DFT results

DFT-HSE06 predicts that CaCo2SiGe (I4mm) has an electronic density of states near the Fermi level (within about 0.4 eV) of 0.245 states/eV per atom. HSE12s predicts that substitutional Li on the Ga site (Li(Ga)) (5-fold site) in Sr₂MgGa₃Al₄ (#21) (substituted fraction x = 1/9) has an electronic density of states near the Fermi level (within about 0.4 eV) of 0.240 states/eV per atom.